Calculated properties

At the GGA-PBEsol level, monoclinic W$_{2}$Mo$_{3}$S$_{6}$Se$_{4}$ [Cm] shows a calculated widest gap near the Fermi level of 0.920 eV and a calculated gap between filled and empty levels of 0.920 eV. According to HSE, trigonal MgZnMo$_{2}$N$_{4}$ [P$\bar{3}$m1] has a calculated widest gap near the Fermi level of 1.343 eV and a calculated gap between filled and empty levels of 1.343 eV. According to GGA-PBEsol, P substituting for O (site 2 of 3) in Ca3TeO6 [P21/c] (1 in 24) has a calculated widest gap near the Fermi level of 1.608 eV and a calculated gap between filled and empty levels of 0.429 eV. At the DD-r2SCANH level, monoclinic Pb$_{4}$Cd$_{3}$SnSe$_{8}$ [Pm] shows a calculated widest gap near the Fermi level of 0.745 eV and a calculated gap between filled and empty levels of 0.745 eV.